formula, symmetry, case, method, remark, result, experiment
Si7C4Ge3, R3, "N substituting for C (site 2 of 2), 25% N", DFT (r2SCAN), -, calculated widest gap near the Fermi level 0.818 eV; calculated gap between filled and empty levels 0.000 eV, -
Ba3Fe2O8, "R-3m, no. 166", -, MS-B86bl, -, net moment 0.5 μB per atom, -
Fe2Al, P-3m1, "(0001) surface, 7.6 Å film", DFT (LDA), -, density of states within about 0.2 eV of the Fermi level 0.788 states/eV per atom; spin polarisation near the Fermi level -29.20 %; largest spin moment on one atom 2.187 μB; magnetocrystalline anisotropy (positive for an easy axis) -0.072 meV/atom; magnetocrystalline anisotropy per area of the film (positive for an easy axis) -0.771 mJ/m²; orbital moment of the most magnetic element 0.052 μB, -
TaNbMo5P7, "P3m1, no. 156", "chlorine substitutional on phosphorus (site 2 of 7), site fraction 1/21", DFT (r2SCAN), -, density of states within about 0.4 eV of the Fermi level 0.442 states/eV per atom, -
La2Au4Ag3, Fmmm, "(001) surface, 21.7 Å film", HSE12, -, density of states within about 0.2 eV of the Fermi level 0.370 states/eV per atom, -
CsMgBr3, "P63/mmc, no. 194", "(10-10) face, 19.6 Å thin film", MS-PBEl, -, electron affinity 1.0 eV, -
Pd7ZnSb2As2, "I4/mmm, no. 139", "(001) face, 14.9 Å thin film", DFT (PBEsol), -, surface energy 1.2 J/m², -
NbAuAl, "P63/mmc, no. 194", "(11-20) face, 8.8 Å thin film", DFT (PBEsol), -, surface energy 1.8 J/m², -
ScTe, P4/nmm, "neutral Te interstitial, 32-atom cell, Sc-rich", DFT (r2SCAN), -, defect formation energy 4.7 eV, -
TaVMoC2, R3m, "neutral V-on-Mo antisite, 35-atom cell, from the pure elements", r2SCAN+SOC, -, defect formation energy -0.8 eV, -
CaLa2Ag6, "P6/mmm, no. 191", "neutral missing silver atom, 27-atom cell, μi = μi(pure element)", hybrid DFT (HSE06), doubtful: it includes the strain energy of another functional's geometry, defect formation energy 0.8 eV, -
Sr2IrPtSi2, "P-4m2, no. 115", -, DFT (PBEsol), doubtful: the cell and its end members may not have kept one structure, energy of mixing from SrIrSi and SrPtSi in the P4/nmm structure -8.050 meV/atom, -
Sn2GeSi2, "C2/m, no. 12", "(001) face, 11.5 Å layer with hydrogen surface passivation", DFT (PBEsol), -, ionization potential 4.4 eV, -
VOF, "P41212, no. 92", "(001) face, 7.6 Å thin film", hybrid DFT (HSE06), -, net moment 0.7 μB per atom, -
BaScP2O8, "P-3m1, no. 164", "neutral hydrogen at an interstitial site, 36-atom cell, μi = μi(pure element)", SevenNet-l3i5 (machine-learned potential), -, defect formation energy -2.4 eV, -
Ba2MnO3, "C2/c, no. 15", -, DFT (PBEsol), not the ground state, bulk modulus 81 GPa, -
SrNiGe2, P2/m, "neutral Ni-on-Ge antisite (site 2 of 3), 32-atom cell, from the pure elements", PET-OMat-S (machine-learned potential), -, defect formation energy 0.9 eV, -
TaVMo6, P4/mmm, "neutral V-on-Mo antisite (site 2 of 3), 32-atom cell", DFT (r2SCAN), -, mean outward shift of the defect site's first shell of neighbours -0.008 Å; largest shift of a host atom 0.016 Å, -
PbO, "P4/nmm, no. 129", "rhodium substitutional on lead, site fraction 1/16", r2SCAN+rVV10, doubtful: it includes the strain energy of another functional's geometry, substitution energy 2.5 eV, -
Bi4As4Se8Te3S, Pm, -, MS0, doubtful: it includes the strain energy of another functional's geometry, energy of formation -0.1 eV per atom, -
In3Ga3S8, "Imm2, no. 44", -, PBEsol+D3(BJ), -, density of states within about 0.4 eV of the Fermi level 0.280 states/eV per atom, -
CuZrF6, "C2/m, no. 12", "(001) face, 8.3 Å thin film", DFT (PBEsol), -, largest spin moment on one atom 0.760 μB, -
Cu2CrS4, -, 2D form, DFT (r2SCAN), -, ionization potential 5.6 eV, -
ZrPd12Bi3, "P4/mmm, no. 123", "neutral missing bismuth atom (site 2 of 2), 32-atom supercell", DFT (r2SCAN), -, density of states within about 0.4 eV of the Fermi level 0.460 states/eV per atom, -
HfZr2Ag, -, "(110) slab, ~9 Å thick", DFT (r2SCAN), -, calculated band gap 0.0 eV, -
WO3, P-421m, -, DFT (r2SCAN), -, calculated widest gap near the Fermi level 1.508 eV; calculated gap between filled and empty levels 1.508 eV, WO3 (P21/c): band gap 2.6 eV
BaLaBi, "I4/mmm, no. 139", -, DFT (r2SCAN), -, volume 40 Å³ per atom, -
SrCaAuSi3, Fmmm, "As substituting for Si (site 1 of 2), 1 in 12", AM05, doubtful: it includes the strain energy of another functional's geometry, substitution energy 0.0 eV, -
RaBe2P2, I4/mmm, "(100) surface, 11.3 Å film", hybrid DFT (HSE06), -, calculated smallest direct gap 0.988 eV, -
MnIr4Ga3, I4/mmm, "neutral C interstitial, 32-atom cell, from the pure elements", DFT (r2SCAN), -, defect formation energy 3.7 eV, -
In2Ga5P4As3, "Cm, no. 8", "zinc substitutional on gallium (site 2 of 5), site fraction 1/10", hybrid DFT (HSE06), doubtful: it includes the strain energy of another functional's geometry, substitution energy 1.1 eV, -
Sr2Zn2Sb2O, "P63/mmc, no. 194", "neutral lithium at an interstitial site, 42-atom cell, μi = μi(pure element)", r2SCAN+D3(BJ), -, defect formation energy 0.1 eV, -